Computed values

Calculations on a Sn-on-Si substitution (SnSi) (next to 6 Ni and 2 Si) in monoclinic PtNi₃Si₄ (P2₁/m) (1 in 16) with DFT (PBEsol) yield a density of states within about 0.4 eV of the Fermi energy of 0.291 states/eV per atom. Calculations on a (100) film of Pt4Ni4Ga (about 8 Å thick (on the ordered crystal's own axes)) with r2SCAN meta-GGA (remark: doubtful) yield an E_vac − EF of 4.68 eV. Calculations on a (100)-oriented tetragonal Ag₂HgGeTe₄ surface (I-42m) (12.7 Å film) with DFT (PBEsol) yield a computed minimum direct energy gap of 0.695 eV. With vdW-DF3-opt2, we obtain for a (10-10)-oriented rhombohedral ordered Ta₁.₅Nb₁.₅Pt surface (R32) (10.5 Å film) an E_vac − EF of 4.32 eV.